First-principles data

PbTe4Zn3 [I-42m] was studied in r2SCAN0, where its calculated bandgap energy equals 1.9 eV.
Within HSE06, InGa4P5 [Cm] is found to have a volume of 21 A^3/atom.
C11H13ClN2O [P-1] (+1.5% uniaxial strain along [100]) was studied in r2SCAN+D3(BJ) (remark: doubtful), where its orientationally averaged effective hole mass (harmonic average) equals 5.329 m_0.
SiP2O6F2 [P-3] (+1.5% biaxial strain in the (0001) plane) was studied in PBE0, where its calculated bandgap energy equals 9.2 eV.